{"compound": "PbF3", "space_group": "Fm-3m", "method": "r2SCAN+rVV10", "density [g/cm³]": 9.47, "energy above competing phases [meV/atom]": 373, "cohesive energy [eV/atom]": 3.42, "states at Fermi level [per eV per atom]": 0.29}
{"compound": "CaMnTc2O6", "space_group": "P4_2/nmc", "method": "r2SCAN+U", "volume [Å³ per atom]": 11.2}
{"compound": "Sc3Fe2CoGe3", "space_group": "Pnma", "method": "r²SCAN", "net magnetic moment [μB per atom]": 0.00}
{"compound": "NdYSc2O6", "space_group": "Ibca", "method": "r²SCAN", "remark": "4f levels left out", "theoretical band gap [eV]": 4.12}
{"compound": "Na3PbTi2(CN2)6", "space_group": "R3", "system": "double counting: fixed, bands: r2scan, kelvin: 600", "method": "r2SCAN+DMFT at 600 K with a fixed double counting, paramagnetic", "paramagnet's gap by DMFT [eV]": 0.0, "paramagnet's largest lasting local moment along one axis by DMFT [μB]": 0.49, "largest instantaneous local moment along one axis by DMFT [μB]": 1.35}
{"compound": "Sc2SiSe5", "space_group": "Fddd", "method": "r2SCAN+rVV10", "volume [Å³ per atom]": 24.4}
{"compound": "Hg2GeBi4", "space_group": "Pm", "method": "r2SCAN+rVV10", "volume [Å³ per atom]": 31.6}
{"compound": "Rb3Ti4F16", "space_group": "P-4m2", "system": "bands: r2scan, kelvin: 600", "method": "r2SCAN+DMFT on the frontier bands at 600 K", "instantaneous local moment along one axis by DMFT on the frontier bands [μB]": 0.86}
{"compound": "NiSi2Se5F", "space_group": "Cmmm", "method": "r2SCAN+rVV10", "net magnetic moment [μB per atom]": 0.00}
{"compound": "(1 0 0)-oriented SiCO4 surface", "space_group": "I-4", "method": "r²SCAN", "ionization potential [eV]": 8.59}
{"compound": "BaTaAg", "space_group": "Cmmm", "method": "r²SCAN", "volume [Å³ per atom]": 31.0}
{"compound": "InRuO3", "space_group": "R32", "method": "r²SCAN", "net magnetic moment [μB per atom]": 0.00}
{"compound": "Ba3FeTiN4", "space_group": "C2/c", "method": "PET-OMat, harmonic, on a structure that the potential relaxed and DFT didn't", "lowest optical phonon at Γ (negative if imaginary) by a learned potential [cm⁻¹]": 27, "highest phonon at Γ without the LO shift by a learned potential [cm⁻¹]": 821, "lowest phonon among the waves that double the cell (negative if imaginary) by a learned potential [cm⁻¹]": 14, "most imaginary phonon (negative, or 0 if there is none) by a learned potential [cm⁻¹]": 0, "top of the phonon spectrum by a learned potential [cm⁻¹]": 822, "mean phonon frequency by a learned potential [cm⁻¹]": 271}
{"compound": "BaV3Rh5", "space_group": "P2_1/m", "method": "r²SCAN", "volume [Å³ per atom]": 18.7}
{"compound": "GaHfF7", "space_group": "P2_1", "method": "r2SCAN+rVV10", "volume [Å³ per atom]": 12.0}
{"compound": "LaMnC", "space_group": "P4/nmm", "method": "r2SCAN+rVV10", "remark": "the magnetic order is undecided", "net magnetic moment [μB per atom]": 0.58}